First-principles data

Task: estimate the GGA-PBEsol result for monoclinic In2KCsO2 [Cm] (+1.2% shear deformation between [001] and [010]).
Answer: strain-induced change in total energy 0.194 meV atom⁻¹ and shear stress 0.206 GPa